Ge<sub>2</sub>HoRh<sub>2</sub> [I4/mmm] | r²SCAN | ρ: 9.95 g/cm³ | ΔE vs. competing phases: -19 meV atom⁻¹ | total density of states (TDOS) at E<sub>F</sub>: 0.47 per eV per atom